DFT results

alpha-aluminum oxide in R-3c, Cu_i–Ca_Al center, charge -1, spin 1/2, about C3 symmetry, nucleus: O with 4 Al at 1.85 to 1.99 Å, 3.45 Å from the atom with the most spin, mean of 3 alike by DFT-HSE06 (remark: this charge is never the stable one) => net p-electron spin within the atom's projector augmented-wave sphere 0.001 electrons
monoclinic HfO2 in P21/c, Y on Hf's site next to Zr on Hf's site, charge 0, spin 1/2, about C1 symmetry, nucleus: O with 3 Hf at 2.05 to 2.17 Å, 2.62 Å from the atom with the most spin by DFT-HSE06 => net p-electron spin within the atom's projector augmented-wave sphere 0.078 electrons
aluminum nitride (AlN), V_N–Mg_Al center, charge -1, spin 1/2, about Cs symmetry, nucleus: N with 4 Al at 1.88 to 1.90 Å, 1.9 Å from the atom with the most spin, mean of 2 alike by DFT-HSE06 => net p-electron spin within the atom's projector augmented-wave sphere 0.013 electrons